Within r2SCAN+rVV10//rev-vdW-DF2, the surface reaction MoF5* + B* ⟶ MoF4* + BF* on the Mo(110) slab (remark: this method puts whole depositions too far uphill) is found to have a reaction energy with each species adsorbed separately of -0.80 eV.
Within r2SCAN+rVV10//rev-vdW-DF2, the surface reaction CHCHCHC(CH)CHC* + O* ⟶ CCHCHC(CH)CHC* + OH* on the Ru(0001) slab (remark: not checked against measurements) is found to have a reaction energy with each species adsorbed separately of 0.43 eV.